Simulation summary

At the PBEsol level, the band of the Si-H stretch of SiH bonded to Ge and two Si (one mode per cell) at the reacting site before the step Cl* + H* → HCl(g) (at two bonded surface atoms (Si-Cl and Ge-H)) on H/Si(110) (H-capped everywhere but the reacting site) (1.3 nm² surface cell) (remark: not checked against measurements) shows an out-of-plane IR intensity per cell of 5.3 km/mol.
At the rev-vdW-DF2//r2SCAN+rVV10 level, HF on a GaN(0001) slab with OH on three out of four top Ga atoms and H₂O on the others (molecularly adsorbed at 0.95 per nm²) (remark: not checked against measurements; the slab has an unscreened polarization field; the surface is metastable, as it has a lower form) shows an E_slab+ads − E_slab − E_ads,free of -0.90 eV.
According to r2SCAN ΔSCF on r2SCAN+rVV10 geometries, a C atom (in C4H12NSi; bonded to 3 H and C; one of 2 alike) of reacted SiH3(NEt2) (split into C4H12NSi (on Al and O) and H (on Al)) on bare alpha-Al₂O₃ (0001) (adsorbate coverage of 0.73 per nm²) (remark: not checked against measurements; other products may be lower) has a core-level C 1s binding-energy shift (relative to C bonded to 3 H and C in gaseous SiH3(NEt2)) of -0.48 eV, an initial-state part of the C 1s shift (relative to C bonded to 3 H and C in gaseous SiH3(NEt2)) of 0.36 eV and a final-state (screening) part of the C 1s shift (relative to C bonded to 3 H and C in gaseous SiH3(NEt2)) of -0.84 eV.
According to B3LYP-D4/C-PCM, the fourth transition state in the aqueous cleavage of the Si-Si bond of SiH(OSiH3)2-SiH3 (a cluster model of silicon's native oxide) by F⁻ (3 further explicit waters, etchant at 1 mol/L, associative path; at this point: H transfer) has a Si-Si bond distance (bond to the leaving group) of 4.202 Å and a magnitude of the imaginary vibrational frequency of 484 1/cm.